Computed values

| crystal | symmetry | case | theory | remark | result | experimental value |
|---|---|---|---|---|---|---|
| TiCoGe(10-10) slab | P63mc | 13.7 Å thick film | DFT-LDA | - | work function 4.67 eV | - |
| A15 V3Ge | Pm-3n | Mg substituting for Ge, 1 in 8 | PET-OMat-S (machine-learned potential) | - | ΔE_sub 3.26 eV | - |
| ordered Cs1.5Rb0.5CdSnTe4 | P222 | - | DFT-LDA | - | calculated bandgap 0.90 eV | - |
| MgIr2O6 | P42/mnm | - | MACE-MPA-0 (machine-learned potential) | - | mean atomic volume 10.9 Å³/atom | - |
| Ti2In | Cmcm | Ga substituting for In, 1 in 12 | DFT (PBEsol) | - | density of states within about 0.4 eV of the Fermi energy 1.106 states/eV per atom | - |
| L12 VRh3(311) slab | - | 4.5 Å thick film | r2SCAN meta-GGA | - | mean nearest-neighbour distance 2.272 Å; slab thickness d between the centres of the outermost atoms 2.840 Å; shortest nearest-neighbor distance 2.158 Å | - |
| 4H hexagonal silver(11-20) slab | - | 7.2 Å thick film | PET-MAD-S 1.6 (machine-learned potential) | - | E_surf 1.10 J/m^2 | Ag (Fm-3m): mean surface energy = 1.14 J/m² |
| BaNi4Ga6 | P-6m2 | neutral gallium vacancy (11-fold site), simulation box of 33 atoms | TASK | - | density of states within about 0.4 eV of the Fermi energy 0.429 states/eV per atom | - |
| D022 vanadium trialuminide | - | zinc atom occupying a vanadium lattice site, 1 in every 9 substituted | r2SCAN meta-GGA | - | a-axis lattice constant 3.781 Å; c-axis length 8.175 Å; doped-site bond distance d_avg, averaged over the 12 nearest neighbours 2.782 Å; ΔV_atom/V_atom 1.143 % | - |
| MgNi5(100) slab | Cmmm | 10.7 Å thick film | WC | - | work function 4.15 eV | - |
| MgAu2AgAl2 | P-3m1 | (10-10) surface, 7.8 Å film | BLYP | - | density of states within about 0.2 eV of the Fermi energy 0.250 states/eV per atom | - |
| Sc4RhNi2 | R-3m | (0001) surface, 7.2 Å film | SevenNet-l3i5 (machine-learned potential) | - | E_surf 0.63 J/m^2 | - |
| LaYGa2(110) slab | P4/mmm | 20.5 Å thick film | DFT (PBEsol) | - | density of states within about 0.2 eV of the Fermi energy 0.555 states/eV per atom | - |
| Nb2Co2In | P4/mbm | - | r²SCAN+rVV10 | - | enthalpy of formation -0.08 eV/atom | - |
| alpha-TeO2 | P41212 | (101) surface, 8.1 Å film | SevenNet-l3i5 (machine-learned potential) | - | E_surf 0.29 J/m^2 | - |
| In2SeS | Pmn21 | sheet, 2 layers | HSE06+D3 | - | mean nearest-neighbour distance 2.550 Å; thickness between the outermost atoms 13.90 Å; average interlayer spacing 8.502 Å | - |
| Sc3GeN(100) slab | P4/mbm | 9.1 Å thick film | r2SCAN meta-GGA | - | density of states within about 0.2 eV of the Fermi energy 0.886 states/eV per atom | - |
| Cu4Hg2Sn2SeSTe6 | Cm | - | MACE-MPA-0 (machine-learned potential) | - | enthalpy of formation -0.20 eV/atom | - |
| Cu3InSe4(100) slab | I-42m | 8.4 Å thick film | r2SCAN meta-GGA | - | work function 5.17 eV | - |
| TaMoN2 | P-6m2 | - | optB88-vdW | doubtful: it includes the strain energy of another functional's geometry | enthalpy of formation -1.05 eV/atom | - |
| HgSnBi2 | Fm-3m | (110) surface, 8.1 Å film | WC | doubtful | density of states within about 0.2 eV of the Fermi energy 0.586 states/eV per atom | - |
| Ru2Ge3 | P-4c2 | sulfur atom occupying a germanium lattice site (5-fold site), 1 in every 24 substituted | PBEsol+DMFT | - | largest screened d-shell local moment in the paramagnetic phase 0.159 μB; highest instantaneous on-site magnetic moment of the d electrons 1.480 μB | - |
| orthorhombic MnAl6 | - | silicon atom occupying an aluminum lattice site (site 2 of 3), with 8.33% silicon | HSE06 hybrid DFT | - | density of states within about 0.4 eV of the Fermi energy 0.255 states/eV per atom | - |
| IrCo7Ni2(110) slab | C2/m | 9.8 Å thick film | DFT (PBEsol) | - | net magnetization 1.37 Bohr magnetons per atom | - |